## Zn0.4375Mg0.5625S0.5625Te0.4375/InP on InP(110)
HSE06+SOC results
remark: this method failed a lab check: barrier for electrons
electron barrier from the first layer into the second: -0.750 eV

## zinc-blende beryllium telluride (110) on anti-Ruddlesden–Popper Ca$_4$Bi$_2$O (001)
r2SCAN+rVV10 with HSE06 band edges results
valence offset (film less substrate): -2.02 eV
conduction offset (film less substrate): -0.563 eV

## hexagonal niobium nitride (10$\bar{1}$0)/rhombohedral lithium niobate (11$\bar{2}$0) interface
r2SCAN+rVV10 results
shortest distance across: 2.02 Å
interface dipole: 0.145 eV

## P63/mmc Sr(10-11) on Fddd RuAl2(001)
r2SCAN+rVV10 results
shortest distance across: 2.83 Å
interface dipole: -2.08 eV

## Fm-3m SrF2(111) on Pnma Sr2Ge(100)
r2SCAN+rVV10 results
work of separation: 0.414 J/m²
shortest distance across: 2.40 Å
interface dipole: -0.534 eV

## cubic titanium nitride (100)/hexagonal silver cobalt oxide (10$\bar{1}$0) interface
r2SCAN+rVV10 results
remark: this method failed a lab check: work of separation
work of separation: 1.55 J/m²

## Pm-3m MgAg(110) on C2/c Y2SiO5(20-1)
r2SCAN+rVV10 results
remark: this method failed a lab check: work of separation
work of separation: 1.06 J/m²

## bcc lithium (100)/tetragonal Hf$_3$Te$_2$ (001) interface
r2SCAN+rVV10 results
work of separation: 0.691 J/m²
shortest distance across: 2.58 Å
contact potential: -0.995 eV